| formula | space group | case | functional | remark | result |
|---|---|---|---|---|---|
| PbO (lead oxide) | - | 2D form | HSE03 | - | electron affinity 1.85 eV |
| Ti2NbTa2C5 (titanium niobium tantalum carbide) | R3m, No. 160 | uniaxially strained by -3% along [1-100] | GGA-PBEsol | - | unit-cell edge length a 3.043 Å; c lattice constant 38.27 Å; ρ 9.739 g/cc; mean nearest-neighbour distance 2.159 Å; min. C–1NN distance 2.131 Å; longest C bond length in the first coordination shell 2.217 Å |
| BaSrTi2O6 | Fm-3m | -0.5% uniaxial strain along [110] | r²SCAN | - | CBM effective mass 0.62 m0 |
| HfCl4 | C2/c | - | PBE+D3(BJ) | without LO-TO splitting | top zone-centre optical mode 376 1/cm |
| Ta-Mn-Co-Al compound TaMnCoAl | F-43m, No. 216 | uniaxially strained by +0.75% along [110] | GGA-PBE | - | energy relative to the unstrained structure 0.677 meV atom⁻¹; tension-positive uniaxial stress 2.326 GPa |
| LaFeGe (lanthanum iron germanide) | P-62m, No. 189 | in the unit cell of ScFeGe | PW91 | - | net magnetization 0.35 μB per atom |
| ordered BaHf0.5Zr0.5O3 | P4/mmm, No. 123 | uniaxially strained by +4.5% along [100] | HSE06@PBE | - | calculated band-gap energy 4.82 eV |
| In2BN3 | P63mc, No. 186 | - | GGA-PBEsol | - | CBM effective mass 0.08 m0 |